DFT results

oxygen vacancy near the a-HfO2/a-In2O3 interface (at a depth of 2.0 Å in amorphous HfO2 from interface 1, with 3 Hf and 1 In nearest neighbors, EF = E_VBM of a-In2O3, relative to molecular O2) was studied in HISS (remark: one site in one model; a lower state of another sort isn't counted; not converged with the cell's size; a lower structure may be missing; not checked against measurements), where its formation energy of the defect with charge q = +2 equals -2.62 eV.
interstitial O near the interface of monoclinic HfO2(001) on amorphous SiO2 (6.3 Å into the monoclinic HfO2 from interface 1, bonded to 3 Hf + 1 O at charge +2, bonded to 3 Hf at charge -2) was studied in DFT-HSE06 (remark: one site in one model; a metastable level; this method missed its lab check), where its +1/0 CTL referenced to the VBM of amorphous SiO2 equals 1.71 eV, its depth of the (+1/0) defect level below the conduction band edge of amorphous SiO2 equals 5.77 eV, its defect level (0/-1) measured from the valence band edge of monoclinic HfO2 equals 2.59 eV, its depth of the 0/-1 charge transition level (CTL) below the CB edge of monoclinic HfO2 equals 3.09 eV, its 0/-1 CTL referenced to the VBM of amorphous SiO2 equals 3.15 eV and its depth of the (0/-1) defect level below the conduction band edge of amorphous SiO2 equals 4.32 eV.
Within harmonic transition-state theory on r²SCAN+rVV10//rev-vdW-DF2, the reaction Si3H8* → SiH3SiH2* + SiH3* on Si-terminated NbSi2(10-12) precovered with 7.8 CH3O per nm² (1.53 nm² surface supercell) (remark: the same calculation in rev-vdW-DF2 missed its lab check on clean surfaces' barriers; the surface itself rearranges; an adsorbed state may be short-lived; it may split as it lands; only an estimate, as no saddle converged) is found to have a log10 k_fwd (s⁻¹) at 200 °C of -15.5, a log10 k_fwd (s⁻¹) at 300 °C of -10.4 and a log10 k_fwd (s⁻¹) at 400 °C of -6.8.
Within r²SCAN on r²SCAN+rVV10 geometries, a free-standing Hf0.5Zr0.5O2 slab (parent phase: tetragonal P42/nmc, orientation: (100), cation layers: 8) (Miller indices referred to a 3.6 × 3.6 × 5.2 Å cell, alternating Hf and Zr planes, 5 H2O adsorbed per 37 Å² cell on each surface) (remark: not checked against measurements; it may have no barrier to the lower form; only metastable) is found to have a total energy referenced to the bulk monoclinic (P21/c) crystal and isolated H2O molecules at T = 0 K of -112.6 meV per cation.
Within r²SCAN-D4//ωB97X-D3(BJ), the gas-phase oxidative addition IrH(CO)3 + HI → IrH2I(CO)3 (remark: the same calculation in ωB97M-V missed its lab check on activation energies) is found to have a ΔH‡ (298 K, singlet path, vs. separated reactants) of -42.2 kJ mol⁻¹.
An O atom (bonded to 1 Ga and 2 Zn; 2.31 Å from the defect) at an O vacancy with one H 2.6 Å away (charge -1; as H on metal; the missing O was bonded to 1 Ga and 3 Zn; the metals nearest to the vacant site are Ga at 1.5 Å, Zn at 1.7 Å, Zn at 1.8 Å, Zn at 3.0 Å and Ga at 3.3 Å) in a-InGaZnO (In:Ga:Zn = 1:3:2) was studied in DFT-r2SCAN (remark: not checked against measurements; a learned potential made the glass; metals trap two of the electrons, and in HSE06 such forms are almost never as stable as charge +1; without the cell's charged background, about 0.2 eV higher per unit of positive charge; with the core hole its sign may differ), where its initial-state O 1s core-level shift (CLS) from the mean O binding energy in the defect-free film equals -0.65 eV and its O 1s binding energy shift in the initial-state approximation, relative to the same atom without the defect equals -0.46 eV.
wurtzite ZnO with 8.33% Na and 8.33% Ga on the cation sublattice (stress-free, single Zn40Na4Ga4O48 special quasirandom structure, collective polarization reversal through the hexagonal-BN-like intermediate) was studied in DFT (LDA) (remark: the same calculation in r2SCAN+rVV10 missed its lab check; real films switch at far lower fields), where its forward-switching intrinsic Ec, from the steepest gradient of the energy–polarization path equals 16.2 MV/cm and its intrinsic Ec from the steepest slope of the path (backward) equals 15.1 MV/cm.
near-interfacial oxygen vacancy in the Si2N2O/Si(001) system (at a depth of 4.0 Å in amorphous Si2N2O from interface 1, 2-fold coordinated by Si) was studied in DFT-HSE06 (remark: one site in one model; this method missed its lab check), where its isotropic 29Si hyperfine splitting constant of the atom bearing the most spin density, in the +1 charge state equals -870.2 MHz.